Calculated properties

* Ni₂CoMg₆ (space group P2, #3), (001)-plane biaxial strain: +2%: PBEsol density of electronic states g(E) within roughly 0.4 eV on either side of the Fermi level 0.671 states/eV per atom, DOS spin polarization near EF -25.16 %, maximum local spin moment 0.975 μ_B, E_strained − E_unstrained 4.651 meV/atom, mean in-plane stress σ∥ (positive = tensile) 2.163 GPa
* Hf3Zr5N8 (space group P-6m2), +1.5% uniaxial strain along [0001], other dimensions held: r2SCAN density of electronic states g(E) within roughly 0.4 eV on either side of the Fermi level 0.262 states/eV per atom, E_strained − E_unstrained 4.356 meV/atom, σ (uniaxial, tension positive) 8.049 GPa
* SnWS4 (space group Imma), +0.5% biaxial strain in the (001) plane: PBE density of electronic states g(E) within roughly 0.4 eV on either side of the Fermi level 0.371 states/eV per atom, E_strained − E_unstrained 0.265 meV/atom, mean in-plane stress σ∥ (positive = tensile) 0.348 GPa
* Nb2HfN3 (space group C2/m): r2SCAN density of electronic states g(E) within roughly 0.4 eV on either side of the Fermi level 0.353 states/eV per atom
* Pt₆MnSi (space group P4/mmm, #123): PBEsol (remark: not the ground state) density of electronic states g(E) within roughly 0.4 eV on either side of the Fermi level 0.674 states/eV per atom
* WMoTe4 (space group P21/m): rVV10 density of electronic states g(E) within roughly 0.4 eV on either side of the Fermi level 0.328 states/eV per atom
* NbTi3O8 (space group P2/m): PBE (remark: doubtful) density of electronic states g(E) within roughly 0.4 eV on either side of the Fermi level 0.344 states/eV per atom
* Al₁₀CoTa (space group R3̄, #148), (0001)-plane biaxial strain: -1.6%: WC density of electronic states g(E) within roughly 0.4 eV on either side of the Fermi level 0.353 states/eV per atom
* CoVSi (space group Pnma, #62), (100)-plane biaxial strain: -3%: PBE density of electronic states g(E) within roughly 0.4 eV on either side of the Fermi level 0.695 states/eV per atom, E_strained − E_unstrained 28.39 meV/atom, mean in-plane stress σ∥ (positive = tensile) -12.80 GPa
* CuFe2O4 (space group Fd-3m): WC density of electronic states g(E) within roughly 0.4 eV on either side of the Fermi level 0.768 states/eV per atom, DOS spin polarization near EF -89.59 %, maximum local spin moment 1.351 μ_B
* Zn₄Mn (space group Im3̄m, #229), +1% [001] uniaxial strain: PBE (remark: not the ground state; doubtful) density of electronic states g(E) within roughly 0.4 eV on either side of the Fermi level 0.725 states/eV per atom
* HfZr2NbO8 (space group P-42m), at 7.5 GPa: PBE (remark: doubtful) density of electronic states g(E) within roughly 0.4 eV on either side of the Fermi level 0.345 states/eV per atom
* Hg₃Pb₃STe₅ (space group Pmmm, #47), at the lattice parameters of Pb₃Sn₃STe₅: WC (remark: doubtful) density of electronic states g(E) within roughly 0.4 eV on either side of the Fermi level 0.319 states/eV per atom
* Ga₆NP₃Sb₂ (space group P3m1, #156), at the lattice parameters of Al₆NP₃Sb₂: r2SCAN (remark: doubtful) density of electronic states g(E) within roughly 0.4 eV on either side of the Fermi level 0.063 states/eV per atom
* CoPt3Si8 (space group Cmmm), +3% uniaxial strain along [001], other dimensions held: PBE density of electronic states g(E) within roughly 0.4 eV on either side of the Fermi level 0.222 states/eV per atom, σ (uniaxial, tension positive) 6.066 GPa
* Cd₁₃Fe (space group C2/m, #12), +3% [010] uniaxial strain, lateral dimensions fixed: PBEsol density of electronic states g(E) within roughly 0.4 eV on either side of the Fermi level 0.409 states/eV per atom, DOS spin polarization near EF -21.29 %, maximum local spin moment 2.271 μ_B, σ (uniaxial, tension positive) 1.732 GPa
* Al₂CuO₄ (space group Fd3̄m, #227): PBEsol+D3(BJ) density of electronic states g(E) within roughly 0.4 eV on either side of the Fermi level 0.489 states/eV per atom, DOS spin polarization near EF -67.90 %, maximum local spin moment 0.627 μ_B
* AlBN₂ (space group P3m1, #156), under 3 GPa pressure: PBEsol (remark: doubtful) density of electronic states g(E) within roughly 0.4 eV on either side of the Fermi level 0.252 states/eV per atom
* IrFe (space group R3̄m, #166): r2SCAN (remark: doubtful: the average over energy may be far from the value at the Fermi level itself, and can even change the other way) density of electronic states g(E) within roughly 0.4 eV on either side of the Fermi level 0.711 states/eV per atom
* ScLiN₂I₂ (space group P2₁/c, #14): optB88-vdW density of electronic states g(E) within roughly 0.4 eV on either side of the Fermi level 0.340 states/eV per atom
* Fe₃C (space group Pnma, #62), (001)-plane biaxial strain: -0.8%: PBEsol density of electronic states g(E) within roughly 0.4 eV on either side of the Fermi level 0.989 states/eV per atom, DOS spin polarization near EF -4.56 %, maximum local spin moment 1.793 μ_B, E_strained − E_unstrained 1.523 meV/atom, mean in-plane stress σ∥ (positive = tensile) -2.997 GPa
* NbTa₂N₃ (space group P3, #143), -2.4% [112̄0] uniaxial strain: r2SCAN (remark: doubtful: the average over energy may be far from the value at the Fermi level itself, and can even change the other way) density of electronic states g(E) within roughly 0.4 eV on either side of the Fermi level 0.111 states/eV per atom
* Ta2Nb5C7 (space group C2/m), C2/m order with 38% unlike pairs: PBE density of electronic states g(E) within roughly 0.4 eV on either side of the Fermi level 0.351 states/eV per atom, energy measured from that of the C2/m ordering with an unlike-pair fraction of 33% -0.916 meV/atom
* Sn₃Si₅ (space group Cm, #8), -1.2% [100] uniaxial strain: PBE (remark: doubtful) density of electronic states g(E) within roughly 0.4 eV on either side of the Fermi level 0.101 states/eV per atom